Calculations on a recoiling N atom in BN (hexagonal BN structure, atom with 3 B neighbours, 192 atoms at 0 K, lattice from r2SCAN+rVV10, recoil direction [1 -0.55 -0.45 -0.43] (45° from a bond), passing 0.6 Å from the N atom 5.0 Å along the path) with r2SCAN molecular dynamics (remark: not checked against measurements) yield a threshold displacement energy (for any lasting damage) of 23.7 eV and a threshold displacement energy (for a Frenkel pair, not necessarily of the struck atom) of 23.7 eV.